DFT results

NO adsorbed on the Ru(0001) surface with 1.9 preadsorbed EtCp ligands per nm², 1.59 nm² of surface per periodic cell | rev-vdW-DF2 | nearest surface Ru distance from adsorbate N 2.02 angstrom | N–O bond length in the adsorbate 1.25 angstrom